First-principles data

| formula | symmetry | method | result |
|---|---|---|---|
| monoclinic Ba3Si4P6 | #11 | DFT-r2SCAN | mean on site force constant (Ba) 59 N/m; mean on site force constant (Si) 213 N/m; mean on site force constant (P) 151 N/m |
| monoclinic Ga2Ti7O6 (gallium titanium oxide) | #12 | DFT-r2SCAN | mean on site force constant (Ga) 152 N/m; mean on site force constant (Ti) 220 N/m; mean on site force constant (O) 201 N/m |
| huntite-type DyAl3(BO3)4 | - | DFT-r2SCAN | mean on site force constant (Dy) 220 N/m; mean on site force constant (Al) 320 N/m; mean on site force constant (B) 645 N/m; mean on site force constant (O) 382 N/m |
| 4H-AlN | - | DFT-r2SCAN | mean on site force constant (Al) 353 N/m; mean on site force constant (N) 348 N/m |
| rhombohedral Ba3Bi(BO3)3 | #148 | DFT-r2SCAN | mean on site force constant (Ba) 101 N/m; mean on site force constant (Bi) 178 N/m; mean on site force constant (B) 590 N/m; mean on site force constant (O) 266 N/m |
| tetragonal HoBi2O4I | #123 | DFT-r2SCAN | mean on site force constant (Ho) 176 N/m; mean on site force constant (Bi) 208 N/m; mean on site force constant (O) 151 N/m; mean on site force constant (I) 44 N/m |
| ErPO4 | I41/amd | DFT-r2SCAN | mean on site force constant (Er) 267 N/m; mean on site force constant (P) 1017 N/m; mean on site force constant (O) 349 N/m |
| orthorhombic Cu2HgSnS4 (copper mercury tin sulfide) | #31 | DFT-r2SCAN | mean on site force constant (Cu) 58 N/m; mean on site force constant (Hg) 65 N/m; mean on site force constant (Sn) 200 N/m; mean on site force constant (S) 131 N/m |